Calculated properties

At the RPBE//rev-vdW-DF2 level, the reaction Ru(C2H5)Cp(CO)2* → Ru(C2H5)Cp(CO)* + CO* on Ru(0001) precovered with 7.5 CO per nm² (1.59 nm² cell) shows an energy of the transition state relative to the gas-phase reactant of 1.93 eV and an energy of the transition state less that on the clean surface, both relative to the gas of 2.22 eV.